Calculated properties

Ti4Mo2C3Sb3 (C2/c)
functional: DFT-r2SCAN
heat of formation: -0.54 eV per atom

Sn3As4 (C2/m)
functional: r2SCAN+rVV10
number of electrons in occupied 5s states per Sn atom: 1.5
normalized first moment of the occupied Sn 5s projected density of states about EF: -7.15 eV
number of electrons in occupied 5p states per Sn atom: 2.2
number of electrons in occupied 4s states per As atom: 1.7
normalized first moment of the occupied As 4s projected density of states about EF: -10.91 eV
number of electrons in occupied 4p states per As atom: 3.5

LiAgZrF6 (P-31c)
functional: r2SCAN shifted to the HSE06 gap
photon energy at which the direct absorption coefficient reaches 1 μm⁻¹: 6.07 eV
computed E_onset − Eg: 0.63 eV
photon energy at which the direct absorption coefficient reaches 10 μm⁻¹: 6.35 eV
direct absorption coefficient at 589 nm: 0.00 per μm
maximum theoretical PV efficiency for a 0.5-micrometer-thick absorber (direct absorption only): 0.0 %

Zr4RhCu (I422)
functional: DFT-r2SCAN
heat of formation: -0.36 eV per atom

Ag2RhV2S6 (P-1)
functional: DFT-r2SCAN
electron effective mass along an axis tilted 6 degrees from [1−10]: 3.1 mₑ
electron effective mass along an axis tilted 11 degrees from [11−1]: 3.5 mₑ
electron effective mass along an axis tilted 9 degrees from [101]: 6.3 mₑ

Yb3Sn5 (Cmcm)
functional: DFT-r2SCAN
unscreened Drude plasma frequency ħω_p: 2.66 eV
lowest bare plasma energy over all polarisations: 2.43 eV
lowest plasmon excitation energy: 13.41 eV
plasmonic quality factor −ε1/ε2 at 633 nm: 0.18
total solar absorptance of an opaque surface: 37 %
fraction of daylight transmitted by a 10-nm-thick film: 17 %

Gd4GeO8 (Pnma), Gd-155 Mossbauer data
functional: DFT-r2SCAN
average isomer shift relative to the SmPd3 source: 0.51 mm/s

Y2ScMg (P4/mmm)
functional: DFT-r2SCAN
intraband plasma frequency: 2.31 eV
√⟨v_F²⟩: 2.60 ×10⁵ m/s
ρ0λ product: 25.7 ×10⁻¹⁶ Ω m²
ħω_p,min: 2.06 eV
ħω_p (max): 2.43 eV
ρλ product along the best axis: 23.4 ×10⁻¹⁶ Ω m²

Y5Rh2Pt2 (Cmce)
functional: DFT-r2SCAN
reflectance at a wavelength of 450 nm: 50 %
reflectance at a wavelength of 550 nm: 49 %
reflectance at a wavelength of 633 nm: 55 %
reflectance at a wavelength of 650 nm: 56 %

TlAgMnCl4 (P21/m)
functional: DFT-HSE06
computed energy gap: 4.27 eV

Ti3ZnAl (Cmcm)
functional: DFT-r2SCAN
remark: metallic, and in good metals electrons carry most of the heat
B/G: 1.86
speed of sound (longitudinal): 6.30 km/s
transverse wave speed cT: 3.52 km/s
mean sound velocity vm: 3.92 km/s
characteristic Debye temperature Θ: 462 K
minimum phonon thermal conductivity: 1.2 W/(m·K)

FeCoAlSi (F-43m)
functional: DFT-r2SCAN
volume per atom: 10.7 Å3/atom

BaMg4Sn3 (P4/mmm)
functional: DFT-r2SCAN
volume per atom: 28.0 Å3/atom

La3CoAl3Ge2 (P-62m)
functional: DFT-r2SCAN
number of electrons in occupied 5d states per La atom: 2.3
normalized first moment of the occupied La 5d projected density of states about EF: -2.36 eV
number of electrons in occupied 4f states per La atom: 0.2
normalized first moment of the occupied La 4f projected density of states about EF: -1.68 eV
number of electrons in occupied 3d states per Co atom: 7.8
normalized first moment of the occupied Co 3d projected density of states about EF: -1.81 eV

KNb13O33 (C2/m)
functional: DFT-r2SCAN
electron DOS mass mde: 1.6 mₑ
Nc at 300 K: 4.9e+19 cm⁻³
energy separation between the two lowest conduction bands: 0.11 eV
effective mass of a hole (m*h): 7.9 mₑ
mh* (DOS): 6.7 mₑ
effective density of states for holes at T = 300 K: 4.3e+20 cm⁻³

BaFeN3 (Pmc21)
functional: r2SCAN shifted to the HSE06 gap
computed E_onset − Eg: 0.08 eV
photon energy at which the direct absorption coefficient reaches 10 μm⁻¹: 1.30 eV
direct absorption coefficient at 589 nm: 30 per μm
maximum theoretical PV efficiency for a 0.5-micrometer-thick absorber (direct absorption only): 30.8 %